DFT results

compound	symmetry	case	method	result
BAl3P3As	P3m1	-	GFN1-xTB (tight binding)	elastic stiffness coefficient c44 30.37 GPa; Poisson's ratio νH in the Hill approximation 0.313; Vickers hardness (empirical model) 5.459 GPa; polycrystalline longitudinal sound velocity 6.864 km s⁻¹; aggregate shear-wave velocity VS 3.584 km s⁻¹; θD^el 446.2 K
C16H11N3	P-1	under 4 GPa	HSE06+D3	calculated minimum direct band gap 2.248 eV; harmonic mean of the directional hole effective masses 1.491 m_e
TaV3B4	Cm	Cm ordering	SevenNet-l3i5 (machine-learned potential)	V/N 9.8 Å^3/atom
KRb3Li4Te4	I4mm	biaxially strained by -1% in the (001) plane	HISS	calculated minimum direct band gap 3.473 eV